Compound	System	Functional	Remark	Result
amorphous In-Zn mixed oxide with a molar In-to-Zn ratio of 5:1	In atom (bonded to 6 O; 3.55 Å from the defect) at interstitial H (charge -1; as H on metal; nearest metals In at 1.9 Å, In at 1.9 Å, In at 3.1 Å, In at 3.3 Å and Zn at 3.4 Å)	LAK on r2SCAN geometries	such values missed their lab check, which had only other elements; a learned potential made the glass; usually not the lowest form at this charge	quadrupole coupling C_Q of ¹¹⁵In -263 MHz
a-In–Ga–Zn–O with cation ratio In:Ga:Zn = 3:1:1	In atom (bonded to 6 O; 3.77 Å from the defect) at an O vacancy (charge 0; the missing O was bonded to 4 In; nearest metals In at 1.8 Å, In at 2.1 Å, In at 2.4 Å, In at 2.6 Å and In at 3.8 Å)	r²SCAN	such values missed their lab check, which had only other elements; a learned potential made the glass; the sign means little, as η is near 1	quadrupole coupling C_Q of ¹¹⁵In -157 MHz; field-gradient asymmetry η 0.99
non-crystalline In$_{2}$O$_{3}$	In atom (bonded to 6 O at 2.12 to 2.42 Å), undefected host, quenched structure no. 6	r2SCAN with semicore states	such values missed their lab check, which had only other elements; a learned potential made the glass	quadrupole coupling C_Q of ¹¹⁵In 164 MHz
amorphous In-Ga-Zn oxide (In:Ga:Zn = 10:1:1)	In atom (with a share of the trapped electrons; neighbours O at 2.14, 2.14, 2.17 and 2.20 Å; nearest metal Ga at 2.76 Å; 1.41 Å from the defect) at an O vacancy (charge 0; the missing O was bonded to 2 In, 1 Ga and 1 Zn; nearest metals In at 1.4 Å, Ga at 1.7 Å, In at 2.5 Å, Zn at 2.6 Å and In at 3.5 Å)	r²SCAN	such values missed their lab check, which had only other elements; a learned potential made the glass; the sign means little, as η is near 1	quadrupole coupling C_Q of ¹¹⁵In -63 MHz; field-gradient asymmetry η 0.62
amorphous In-Ga oxide (In:Ga = 3:1)	In atom (bonded to 6 O; 3.71 Å from the defect) at an O vacancy holding two H (charge +2; as one H on metal and a hydroxyl; the missing O was bonded to 2 In and 2 Ga; nearest metals Ga at 1.8 Å, In at 2.4 Å, Ga at 2.4 Å, In at 2.4 Å and Ga at 3.4 Å)	LAK on r2SCAN geometries	such values missed their lab check, which had only other elements; a learned potential made the glass	quadrupole coupling C_Q of ¹¹⁵In -280 MHz
a-In–Ga–Zn–O with cation ratio In:Ga:Zn = 3:2:1	In atom (bonded to 6 O; 3.50 Å from the defect) at an O vacancy (charge 0; the missing O was bonded to 2 In and 2 Ga; nearest metals Ga at 1.7 Å, Ga at 1.8 Å, In at 2.0 Å, In at 2.4 Å and In at 3.5 Å)	HSE06 on r2SCAN geometries	such values missed their lab check, which had only other elements; a learned potential made the glass; includes a lasting rearrangement of the glass	quadrupole coupling C_Q of ¹¹⁵In 168 MHz
amorphous InGaZnO4 of low density (4.75 g/cm³)	In atom (bonded to 4 O; 2.52 Å from the defect) at two interstitial H from a split H2 (charge 0; as one H on metal and a hydroxyl; the metals nearest to either H are Zn at 1.9 Å, In at 1.9 Å, Ga at 2.4 Å, In at 2.5 Å and Zn at 3.2 Å)	r²SCAN	such values missed their lab check, which had only other elements; a learned potential made the glass; the sign means little, as η is near 1	quadrupole coupling C_Q of ¹¹⁵In -326 MHz; field-gradient asymmetry η 1
amorphous In-Ga mixed oxide with a molar In-to-Ga ratio of 1:1	In atom (with a share of the trapped electrons; neighbours O at 2.08, 2.16, 2.18 and 2.40 Å; nearest metal Ga at 2.95 Å; 1.98 Å from the defect) at an O vacancy (charge 0; the missing O was bonded to 2 In and 1 Ga; nearest metals Ga at 1.6 Å, In at 2.0 Å, In at 2.3 Å, In at 3.6 Å and In at 3.7 Å)	LAK on r2SCAN geometries	such values missed their lab check, which had only other elements; a learned potential made the glass	quadrupole coupling C_Q of ¹¹⁵In -218 MHz; field-gradient asymmetry η 0.81